Simulation summary

We ran DFT-PBEsol on Ra4TeSH4 [Cmmm] and found that its formation energy from the elements is -0.9 eV/atom. We ran DFT (LDA) on copper on the zinc site (site 2 of 7) in ordered Mg0.125Zn0.875S0.5Se0.5 [P1] (1 of 14 replaced) and found that its computed largest energy gap near the Fermi level is 1.115 eV and its computed energy gap between occupied and unoccupied states is 0.000 eV. When Zr2VN2 [C2/m] is calculated with DFT (LDA), the average DOS within approximately ±0.2 eV of the Fermi level is 0.425 states/eV per atom. When a (010) slab of MgHgZnTe3 [Cm] (4.5 Å thick film) is calculated with HSEsol, the computed smallest valence-to-conduction band gap at the same k-point is 2.799 eV. When Pt2ZnGa2 [P-3m1] is calculated with DFT-PBEsol, the average DOS within approximately ±0.4 eV of the Fermi level is 0.301 states/eV per atom, the Hill-averaged shear modulus GH is 49.23 GPa, the E_Hill is 133.7 GPa, the elastic constant C11 is 215.2 GPa, the elastic constant C12 is 117.0 GPa and the elastic constant C13 is 123.5 GPa. When platinum on the gold site in Cs5AuO2Se [P4/mmm] (1 of 4 replaced) is calculated with DSH, the computed energy gap between occupied and unoccupied states is 3.344 eV, the total spin moment ms of the cell is 1 Bohr magnetons and the largest local spin magnetic moment μ_spin is 0.606 Bohr magnetons. When a (010) slab of FrCuAs [C2/m] (4.1 Å thick film) is calculated with DFT-PBEsol, the surface formation energy is 0.6 J/m². When a (110) slab of Sr3Cu4Al2 [C2/m] (12.0 Å thick film) is calculated with PET-OMat-S (machine-learned potential), the surface formation energy is 0.8 J/m². We ran DFT-r2SCAN on titanium on the iodine site (site 2 of 2) in a sheet of LiInI4O12 (1 of 8 replaced) (remark: doubtful) and found that its E_vac − E_CBM is 5.4 eV. We ran PBEsol+SOC on a neutral missing lithium atom (site 2 of 5) in Li8TeSe3O16 [P2] (periodic cell with 28 atoms) and found that its total spin moment ms of the cell is 0.996 Bohr magnetons, its largest local spin magnetic moment μ_spin is 0.491 Bohr magnetons and its magnitude of the largest atomic orbital magnetic moment is 0.003 Bohr magnetons. We ran DFT-HSE06 on a (110) slab of Ti2RuNiSb2 [I-42d] (4.2 Å thick film) and found that its E_vac − E_CBM is 3.7 eV. We ran DFT-PBEsol on a neutral missing calcium atom in CaFeB [P4/nmm] (relative to the pure elements, supercell of 24 atoms) and found that its formation enthalpy is 2.4 eV. When TaTi9Rh6 [Cm] (far pair) is calculated with DFT (LDA), the average DOS within approximately ±0.4 eV of the Fermi level is 0.894 states/eV per atom. We ran BEEF-vdW on GdCoC2 [Cc] (remark: doubtful: it includes the strain energy of another functional's geometry) and found that its formation energy from the elements is -0.4 eV/atom. When a (001) slab of SnHgS2 [P-1] (9.2 Å thick film) is calculated with DFT-r2SCAN, the surface formation energy is 0.4 J/m². When Sr3MgIn2 [P2/m] is calculated with r2SCAN+D3(BJ), the cell volume per atom is 34 Å3/atom. We ran DFT-r2SCAN on a (001) slab of Ti2Ta2C3 [C2/m] (5.2 Å thick film) and found that its work function Φ is 3.3 eV. We ran DFT-PBEsol on a thin (001)-oriented layer of ThN (~13 Å thick, outermost Th replaced by Ti) and found that its mean nearest-neighbor separation is 2.188 angstrom, its height difference Δz between the highest and lowest atoms is 9.567 angstrom and its dNN between a substituted site and the rest of the film is 1.942 angstrom. We ran rMS-RPBEl on a (110) slab of TiW2Mn [F-43m] (8.6 Å thick film) and found that its magnetic moment per atom is 0.3 Bohr magnetons per atom. When copper on the ruthenium site in Mo3Ru [Pm-3n] (1 of 8 replaced) is calculated with rMS-RPBEl (remark: doubtful: it includes the strain energy of another functional's geometry), the substitution energy E_sub is 0.5 eV. When a (110) slab of RuPdGa2 [Fm-3m] (10.7 Å thick film) is calculated with HSEsol (remark: doubtful), the average DOS within approximately ±0.2 eV of the Fermi level is 0.274 states/eV per atom. We ran TM on HfZrAg [I4mm] (remark: doubtful: it includes the strain energy of another functional's geometry) and found that its formation energy from the elements is -0.1 eV/atom. We ran DFT-PBEsol on Cu2ZnGeS4 [C2] and found that its cell volume per atom is 18 Å3/atom. When a neutral missing bromine atom (site 1 of 3) in K2CuBr3 [Pnma] (relative to the pure elements, supercell of 48 atoms) is calculated with r2SCAN+D3(BJ) (remark: doubtful: it includes the strain energy of another functional's geometry), the formation enthalpy is 4.3 eV. We ran GW (G₀W₀@r2SCAN) on neutral selenium on the sulfur site (site 2 of 3) in Pb7S3Se4 [Cm] (periodic cell with 42 atoms) and found that its computed largest energy gap near the Fermi level is 0.703 eV and its computed energy gap between occupied and unoccupied states is 0.703 eV. When Bi substituting for Sn in Mg4HfSnO8 [F-43m] (1 in 4) is calculated with DFT-HSE06 (remark: doubtful: it includes the strain energy of another functional's geometry), the substitution energy E_sub is 2.7 eV. We ran DFT-r2SCAN on phosphorus on the silicon site in a sheet of SiC (P doping level: 2.78%) and found that its total spin moment ms of the cell is 1 Bohr magnetons and its largest local spin magnetic moment μ_spin is 0.152 Bohr magnetons. We ran DFT-PBEsol on a (10-10) slab of La3MnGa3Ge2 [P-62m] (18.7 Å thick film) (remark: not the ground state) and found that its average DOS within approximately ±0.2 eV of the Fermi level is 0.643 states/eV per atom, its spin polarization around the Fermi energy is -26.09 % and its largest local spin magnetic moment μ_spin is 2.842 Bohr magnetons. We ran DFT-r2SCAN on Ag2ZnCoTeO6 [C2] and found that its cell volume per atom is 14 Å3/atom. We ran PBEsol+DMFT on a (10-11) slab of Mn3Sb2 [R-3m] (13.4 Å thick film) and found that its largest long-lived d-shell local moment in the paramagnetic state is 2.923 Bohr magnetons and its maximum equal-time d-shell moment is 3.241 Bohr magnetons. When the (110) surface of Sr2PtH6 [Cmce] (10.2 Å film) is calculated with DFT-r2SCAN, the E_vac − E_CBM is 1.8 eV. When Ta2ZnCl6 [C2/m] is calculated with r2SCAN+D3(BJ), the formation energy from the elements is -1.2 eV/atom.